{"formula": "CdZn2O3", "sg": "P63mc", "case": "neutral vacancy on the Zn sublattice (V(Zn)) (site 1 of 2), 48 atoms/cell", "xc": "PBEsol", "remark": "doubtful: the moment doesn't fit the electron count, so bands are partly filled on this k-mesh", "cell spin magnetic moment [Bohr magnetons]": 1.536, "largest local spin magnetic moment μ_spin [Bohr magnetons]": 0.261}
{"formula": "scheelite-type hafnium germanate", "case": "Sb-on-Ge substitution (Sb(Ge)), site fraction 1/4", "xc": "r2SCAN", "cell spin magnetic moment [Bohr magnetons]": 1, "largest local spin magnetic moment μ_spin [Bohr magnetons]": 0.262}
{"formula": "wadsleyite (dimagnesium silicate)", "case": "Cu-on-Mg substitution (Cu(Mg)) (site 1 of 3), site fraction 1/8", "xc": "PBEsol", "cell spin magnetic moment [Bohr magnetons]": 1, "largest local spin magnetic moment μ_spin [Bohr magnetons]": 0.603}
{"formula": "ordered Si0.5Ge0.5", "sg": "P1", "case": "neutral vacancy on the Ge sublattice (V(Ge)) (site 2 of 5), 30 atoms/cell", "xc": "PBEsol", "remark": "doubtful: a label or description may not fit the structure that was computed", "cell spin magnetic moment [Bohr magnetons]": 0.314, "largest local spin magnetic moment μ_spin [Bohr magnetons]": 0.024}
{"formula": "ordered AlAs0.5Sb0.5", "sg": "P-4m2", "case": "neutral H at an interstitial site (H(i)), 32 atoms/cell", "xc": "PBE+D3(BJ)", "cell spin magnetic moment [Bohr magnetons]": 0.916, "largest local spin magnetic moment μ_spin [Bohr magnetons]": 0.363}
{"formula": "Na2Sr2CS", "sg": "P-6", "case": "neutral C interstitial, 36-atom cell", "xc": "PBE", "remark": "doubtful", "cell spin magnetic moment [Bohr magnetons]": 0.445, "largest local spin magnetic moment μ_spin [Bohr magnetons]": 0.031}
{"formula": "HfSnO4", "sg": "I41md", "case": "N-on-O substitution (N(O)) (next to 2 Hf and 1 Sn), dopant: N, 12.5%", "xc": "PBEsol", "cell spin magnetic moment [Bohr magnetons]": 1}
{"formula": "LuScTi2O7", "sg": "C2", "case": "V substituting for Ti, 16.7% V", "xc": "PBEsol", "cell spin magnetic moment [Bohr magnetons]": 0.999, "largest local spin magnetic moment μ_spin [Bohr magnetons]": 0.832}
{"formula": "Li6GeMoO8", "sg": "P2", "case": "F-on-O substitution (F(O)) (next to 5 Li and 1 Mo), dopant: F, 12.5%", "xc": "LAK", "cell spin magnetic moment [Bohr magnetons]": 1, "largest local spin magnetic moment μ_spin [Bohr magnetons]": 0.843}
{"formula": "Pt3ZnO6", "sg": "Cmmm", "case": "neutral H at an interstitial site (H(i)), 30 atoms/cell", "xc": "r2SCAN", "cell spin magnetic moment [Bohr magnetons]": 1, "largest local spin magnetic moment μ_spin [Bohr magnetons]": 0.113}
{"formula": "ordered Sn0.125Si0.875", "sg": "P-43m", "case": "neutral vacancy on the Sn sublattice (V(Sn)), 32 atoms/cell", "xc": "rSCAN", "cell spin magnetic moment [Bohr magnetons]": 2, "largest local spin magnetic moment μ_spin [Bohr magnetons]": 0.143}
{"formula": "ZrSe2", "sg": "P21/c", "case": "Nb substituting for Zr, 25% Nb", "xc": "AM05", "remark": "doubtful: the moment doesn't fit the electron count, so bands are partly filled on this k-mesh", "cell spin magnetic moment [Bohr magnetons]": 0.810, "largest local spin magnetic moment μ_spin [Bohr magnetons]": 0.546}
{"formula": "LaYScAlO6", "sg": "R3", "case": "Ba-on-La substitution (Ba(La)), site fraction 1/4", "xc": "r2SCAN", "cell spin magnetic moment [Bohr magnetons]": 1, "largest local spin magnetic moment μ_spin [Bohr magnetons]": 0.102}
{"formula": "Al2NP", "sg": "P3m1", "case": "neutral Al interstitial (Al(i)), 36 atoms/cell", "xc": "LDA", "remark": "doubtful", "cell spin magnetic moment [Bohr magnetons]": 0.331, "largest local spin magnetic moment μ_spin [Bohr magnetons]": 0.009}
{"formula": "In2AlN3", "sg": "Cm", "case": "neutral vacancy on the N sublattice (V(N)) (site 4 of 6), 24 atoms/cell", "xc": "PBE+D3", "remark": "doubtful", "cell spin magnetic moment [Bohr magnetons]": 0.025, "largest local spin magnetic moment μ_spin [Bohr magnetons]": 0.002}
{"formula": "Ge3Si3N8", "sg": "R3", "case": "C substituting for N (next to 3 Si), 1 in 16", "xc": "AM05", "cell spin magnetic moment [Bohr magnetons]": 1, "largest local spin magnetic moment μ_spin [Bohr magnetons]": 0.365}
{"formula": "Na6SbBi", "sg": "P-6m2", "case": "neutral vacancy on the Na sublattice (V(Na)) (next to 1 Bi, 7 Na and 3 Sb), 24 atoms/cell", "xc": "PBEsol", "remark": "doubtful", "cell spin magnetic moment [Bohr magnetons]": 0.252, "largest local spin magnetic moment μ_spin [Bohr magnetons]": 0.018}
{"formula": "In3Ga2P4As", "sg": "Cm", "case": "Si substituting for P (site 2 of 4), 1 in 12", "xc": "PBE", "remark": "doubtful", "cell spin magnetic moment [Bohr magnetons]": 0.053, "largest local spin magnetic moment μ_spin [Bohr magnetons]": 0.003}
{"formula": "AlInO3", "sg": "P63/mmc", "case": "Ti-on-Al substitution (Ti(Al)), site fraction 1/8", "xc": "PBE", "remark": "doubtful", "cell spin magnetic moment [Bohr magnetons]": 0.441, "largest local spin magnetic moment μ_spin [Bohr magnetons]": 0.374}
{"formula": "ordered ZnS0.5Se0.5", "sg": "R3m", "case": "Bi-on-Se substitution (Bi(Se)), site fraction 1/7", "xc": "PBE", "remark": "doubtful: the moment doesn't fit the electron count, so bands are partly filled on this k-mesh", "cell spin magnetic moment [Bohr magnetons]": 0.812, "largest local spin magnetic moment μ_spin [Bohr magnetons]": 0.444}
{"formula": "O3-type sodium cobalt oxide", "case": "neutral Li at an interstitial site (Li(i)), 28 atoms/cell", "xc": "HSEsol", "cell spin magnetic moment [Bohr magnetons]": 1, "largest local spin magnetic moment μ_spin [Bohr magnetons]": 0.386}
{"formula": "Mg6ZnS7", "sg": "R-3m", "case": "neutral S antisite on the Mg site (S(Mg)) (site 3 of 3), 42 atoms/cell", "xc": "PBE", "cell spin magnetic moment [Bohr magnetons]": 2, "largest local spin magnetic moment μ_spin [Bohr magnetons]": 0.571}
{"formula": "BeMg2S2Se", "sg": "P3m1", "case": "neutral Be vacancy, 24-atom cell", "xc": "PBE", "remark": "doubtful: the moment doesn't fit the electron count, so bands are partly filled on this k-mesh", "cell spin magnetic moment [Bohr magnetons]": 1.668, "largest local spin magnetic moment μ_spin [Bohr magnetons]": 0.285}
{"formula": "lanthanum sesquioxide (La2O3)", "sg": "P6/mmm", "case": "neutral vacancy on the La sublattice (V(La)), 30-atom supercell at +2% (0001) epitaxial strain", "xc": "AM05", "remark": "doubtful: the moment doesn't fit the electron count, so bands are partly filled on this k-mesh", "cell spin magnetic moment [Bohr magnetons]": 1.91, "largest local spin magnetic moment μ_spin [Bohr magnetons]": 0.126}